Computed values

Compound, Space group, Functional, Result
Mg3 S4 Se2 Zn3, "P3m1, No. 156", MACE-MPA-0 (machine-learned potential), elastic constant C44 17.39 GPa; Poisson's ratio (Hill average) 0.330
Fe4Co3Pd, I4/mmm, PET-OMat-S (machine-learned potential), elastic constant C44 103.1 GPa; Poisson's ratio (Hill average) 0.348; longitudinal speed of sound in a polycrystal 5.384 km/s; transverse speed of sound in a polycrystal 2.599 km/s; elastic Debye temperature 378.3 K
Mo2 Ta1 Ti1, "P4mm, No. 99", EAM (force field), elastic constant C44 100.2 GPa; Poisson's ratio (Hill average) 0.313; longitudinal speed of sound in a polycrystal 5.437 km/s; transverse speed of sound in a polycrystal 2.839 km/s; elastic Debye temperature 371.2 K
Sc2Ni3Ge, P63/mmc, PET-OMat-S (machine-learned potential), elastic constant C44 45.62 GPa; highest zone-centre vibration of the computed cell 312.7 cm⁻¹; Poisson's ratio (Hill average) 0.286; longitudinal speed of sound in a polycrystal 5.782 km/s; transverse speed of sound in a polycrystal 3.163 km/s; elastic Debye temperature 432.7 K
Ba2 O4 Pb1 Pd1, "I4/mmm, No. 139", MACE-MPA-0 (machine-learned potential), elastic constant C44 21.34 GPa; highest zone-centre vibration of the computed cell 476.6 cm⁻¹; Poisson's ratio (Hill average) 0.313; longitudinal speed of sound in a polycrystal 4.017 km/s; transverse speed of sound in a polycrystal 2.097 km/s; elastic Debye temperature 265.6 K
Mg4In3, P63/m, PET-MAD-S 1.6 (machine-learned potential), elastic constant C44 6.24 GPa; Poisson's ratio (Hill average) 0.391
Ga1 In1 Te1, "P3m1, No. 156", MACE-MPA-0 (machine-learned potential), elastic constant C44 27.25 GPa; Poisson's ratio (Hill average) 0.219; longitudinal speed of sound in a polycrystal 2.855 km/s; transverse speed of sound in a polycrystal 1.712 km/s; elastic Debye temperature 185.4 K
Co1 Ni2 Pt12, "I4/m, No. 87", EAM (force field), elastic constant C44 97.66 GPa; highest zone-centre vibration of the computed cell 202.0 cm⁻¹; energy of mixing from Pt4Ni and Pt4Co in the I4/m structure -0.015 meV/atom; Poisson's ratio (Hill average) 0.378; longitudinal speed of sound in a polycrystal 4.384 km/s; transverse speed of sound in a polycrystal 1.944 km/s